Computed values

compound & space group & functional & remark & result \\
\hline
CaTiGe$_{2}$O$_{7}$ & C2 & r2SCAN meta-GGA & - & computed minimum direct band gap 3.65 eV \\
Sr2SnO4 & Cmce & r2SCAN meta-GGA & has imaginary modes & most imaginary phonon frequency -53 cm-1; phonon cut-off frequency ν$_{max}$ 767 cm-1 \\
AgAsS2 & R-3 & r2SCAN meta-GGA & - & static dielectric constant 11.5 \\
Y$_{2}$PdCuGa$_{4}$ & Amm2 & r2SCAN meta-GGA & - & TCR at 300 K 0.36 % per K; electrical resistivity at 77 K 5.1 μΩ-cm; 8 nm wire resistivity at 300 K along the best of three axes 45 μΩ-cm; electronic mean free path λ at T = 300 K weighted by contribution to the current 10 nm; Drude momentum relaxation time at 300 K 15 fs; Wiedemann–Franz electronic thermal conductivity at 300 K 25 W m⁻¹ K⁻¹ \\
Ge2Sb2Te5 & Cm & HSE06 + SOC & - & undoped Seebeck coefficient at 300 K -24 μV K⁻¹; undoped Seebeck coefficient at 600 K -36 μV K⁻¹; undoped Seebeck coefficient at 900 K -41 μV K⁻¹ \\
Tl$_{2}$HgGeTe$_{4}$ & I-42m & r2SCAN+rVV10 and r2SCAN & - & C11 38.3 GPa; C12 21.5 GPa; C13 18.0 GPa; C33 58.7 GPa; C44 13.2 GPa; C66 13.9 GPa \\
delafossite CuCoO$_{2}$ & R-3m & r2SCAN+U & - & Cu-projected mean phonon frequency 177 cm-1; Co-projected mean phonon frequency 359 cm-1; O-projected mean phonon frequency 563 cm-1 \\
SrCuScSeS$_{2}$ & Cmcm & r2SCAN meta-GGA & without LO-TO splitting & highest phonon wavenumber at q = 0 (without LO–TO splitting) 312 cm-1 \\